Simulation summary

## Ir(111) (clean surface), Co atom (in C5H5Co; bonded to 5 C, and to 3 Ir of the surface) of reacted CoCp(CO)2 (split into C5H5Co (on Ir) and 2 × CO (on Ir)), adsorbed at a surface density of 0.98 × 10¹⁴ per cm²
r²SCAN+rVV10 results
remark: other products may be lower
bond length Co-C: 2.05 Å
shortest bond length Co-Ir (to the surface): 2.40 Å
longest bond length Co-Ir (to the surface): 2.45 Å
height above the adsorbate-free surface's top heavy atom: 1.9 Å